First-principles data

With r2SCAN, we obtain for ordered ZnTe$_{0.2}$Se$_{0.8}$ (space group I$\bar{4}$, #82) a formation energy of -0.78 eV/atom.
With r2SCAN, we obtain for bromine dissolved at low concentration in Zr$_5$NbC$_6$ (space group C2/m, #12) a heat of solution of Br on C's site of 1.66 eV, a heat of solution of Br on C's site at saturation of 3.61 eV and a change of volume by one atom of Br on C's site of 15.1 Å³.
With RPBE, we obtain for the (121) surface of Ba3In4Bi4 (space group Immm) (remark: relaxed again to a volume 10% larger than its try's) an adsorption energy of O by RPBE of -0.03 eV, an adsorption energy of CO by RPBE of -0.21 eV and an adsorption energy of O less that of CO by RPBE of 0.18 eV.
With r2SCAN+rVV10, we obtain for the (001) facet of ThNbGe$_2$ (space group Pnma, #62) a surface energy of 1.63 J/m2.
With r2SCAN, we obtain for a neutral missing O atom in SrNb$_4$O$_6$ (space group P4/mmm, #123) (under oxygen-rich conditions) a formation energy of 5.38 eV.
With r2SCAN, we obtain for the (310) facet of Hf$_3$Be$_2$B$_4$ (space group C2/m, #12) a surface energy of 2.82 J/m2.
Calculations on Y3Pt4Ge6 (space group P21/m) with r2SCAN yield a density of 9.96 g/cm³, an energy above competing phases of 0 meV/atom, a cohesive energy of 5.43 eV/atom and a states at Fermi level of 0.34 per eV per atom.
Calculations on SrLaGa3O7 (space group Cmm2) with DD-r2SCANH with spin-orbit coupling yield a computed band gap of 6.48 eV.
With HSE06, we obtain for Gd2HfO5 (space group Cmcm) a computed band gap of 5.44 eV.
With HSE06, we obtain for Hf$_2$ZrN$_4$ (space group Cmcm, #63) a computed band gap of 0.74 eV.
With r2SCAN, we obtain for Sc$_5$Hf$_3$N$_8$ (space group R$\bar{3}$m, #166) a volume of 11.4 Å³/atom.
With HSEsol, we obtain for Cs$_{16}$Ag$_8$LuSc$_7$Br$_{48}$ (space group Fm$\bar{3}$m, #225) a density of 4.67 g/cm³ and an energy above competing phases of 4 meV/atom.
Calculations on the (20$\bar{3}$) facet of Te$_3$Se (space group C2/m, #12) with r2SCAN+rVV10 yield a surface energy of 0.28 J/m2.
With r2SCAN, we obtain for Ba$_2$LuCuO$_4$ (space group P4/mmm, #123) a formation energy of -2.73 eV/atom.
Calculations on Na5Sn2 (space group R-3m) with r2SCAN yield a shear modulus of 12 GPa and a Young's modulus of 29 GPa.
With r2SCAN+D4, we obtain for orthorhombic tungsten telluride an exfoliation energy of 18.6 meV/Å² and an exfoliation energy without the dispersion term of 3.94 meV/Å².
Calculations on Ag$_{32}$O (space group Pm$\bar{3}$m, #221) (ISPIN = 1) with r2SCAN yield a density of 10.17 g/cm³, a cohesive energy of 2.86 eV/atom and a states at Fermi level of 0.252 per eV per atom.
Calculations on Th$_2$Si$_3$ (space group Imm2, #44) with r2SCAN yield a magnetic moment of 0.00 μB/atom.
With RPBE, we obtain for the (110) facet of chalcopyrite AGSe (space group I$\bar{4}$2d, #122) (remark: on (110), C next to Se, O to Ga) a barrier to splitting gaseous CO2 in RPBE of 1.933 eV, an energy of CO2's fragments side by side in RPBE of 1.54 eV and a transition-state energy for splitting CO2 in RPBE of 1.93 eV.
With r2SCAN+rVV10, we obtain for Mg$_3$BiSb (space group P3m1, #156) a computed least direct gap of 1.07 eV.
With r2SCAN, we obtain for Cd2TeO5 (space group C2/c) a bulk modulus of 126 GPa.
Calculations on interstitial Cl in GeO (space group P212121) with r2SCAN, against HSE06's band edges yield a defect's donor level, below the conduction-band bottom of 1.02 eV, a defect's acceptor level, above the valence-band top of 0.72 eV and a defect's deepest level, from the nearer band edge of 0.72 eV.
Calculations on the (001) facet of GdAl$_4$ (space group Imma, #74) with r2SCAN yield a surface energy of 1.26 J/m2.
With RPBE, we obtain for the (100) facet of LiCuGa$_2$Te$_4$ (space group I$\bar{4}$, #82) an adsorption energy of O by RPBE of 1.28 eV, an adsorption energy of CO by RPBE of -0.46 eV and an adsorption energy of O less that of CO by RPBE of 1.74 eV.